Crystal; System; Functional; Remark; Core-level Ru 3d5/2 binding-energy shift (relative to the substrate's own line) [eV]; Initial-state part of the Ru 3d5/2 shift (relative to the substrate's own line) [eV]; Final-state (screening) part of the Ru 3d5/2 shift (relative to the substrate's own line) [eV]
RuAl(110) (clean surface); "surface Ru atom (bonded to 6 Al and 4 Ru, and to 2 Cl of the adsorbate; 0.1 Å above the adsorbate-free surface's top heavy atom) beside reacted PCl3 (split into P (on Al and Ru) and 3 × Cl (on Al and Ru)), θ = 1.00 nm⁻²"; r2SCAN ΔSCF on r2SCAN+rVV10 geometries; "its lab check passed, but had no case like this; other products may be lower"; 0.09; 0.22; -0.13